Simulation summary

With scalar-relativistic r2SCAN, we obtain for the yttrium–antimony neutral-atom pair in isolation (interaction energy as a fraction of the bare internuclear repulsion, lowest state identified) (remark: not checked against measurements) a φ(r = 1.3 Å) of 0.00347, a φ(r = 1.4 Å) of 0.00255, a φ(r = 1.5 Å) of 0.00186, a φ(r = 1.6 Å) of 0.00135, a φ(r = 1.8 Å) of 0.000658 and a φ(r = 2 Å) of 0.000228.
Calculations on an isolated pair of neutral H and Re atoms (lowest electronic state found, the interaction energy over the bare nuclei's repulsion) with scalar-relativistic r2SCAN (remark: not checked against measurements; lacks spin-orbit coupling, which matters here) yield a φ(r = 1 Å) of 0.00676, a φ(r = 1.1 Å) of 0.00327, a φ(r = 1.2 Å) of 0.000725, a φ(r = 1.3 Å) of -0.00109 and a φ(r = 1.4 Å) of -0.00232.